Calculated properties

| compound | case | theory | result |
|---|---|---|---|
| intermediate in the aqueous cleavage of the Si-C bond of SiF3-CH2F (a cluster model of a low-k film, as made or after a plasma) by OH⁻ | 3 further explicit waters, etchant at 1 mol/L, associative path; at this point: adduct | B3LYP-D4/C-PCM | Si-C distance (bond to the leaving group) 1.896 Å; Si-O distance (new bond) 1.680 Å; angle between the new bond and the bond to the leaving group 122 degrees |
| the product complex of the gas-phase silylation Al(CH3)3 + Si2Cl6 → Al(SiCl3)(CH3)2 + SiCl3CH3 | singlet | ωB97X-D3(BJ) | Si-C distance (bond that the reaction forms) 1.83 Å; Si-C Mayer bond order (bond that the reaction forms) 1.20 |
| transition state for the gas-phase protolysis reaction SiH(CH₃)₃ + HBr → SiHBr(CH₃)₂ + CH₄ | singlet PES | ωB97X-D3(BJ) | Si-C distance (breaking bond) 2.15 Å; Si-C Mayer bond order (breaking bond) 0.58; H-Br distance (breaking bond) 1.96 Å; H-Br Mayer bond order (breaking bond) 0.36; Si-Br distance (forming bond) 2.99 Å; Si-Br Mayer bond order (forming bond) 0.24 |
| gas-phase formation of Si(CH₃)₂(OCH₃)₂ and Al(CH₃O)(CH₃)₂ from Si(CH₃)(OCH₃)₃ and Al(CH₃)₃ via ligand exchange | - | ωB97X-D3(BJ) | Si-C distance (new bond in the first product) 1.86 Å; Si-C Mayer bond order (new bond in the first product) 1.15; Hirshfeld charge on the Si in the first product 0.47 e; Al-O distance (new bond in the second product) 1.70 Å; Al-O Mayer bond order (new bond in the second product) 1.14; Hirshfeld charge on the Al in the second product 0.62 e |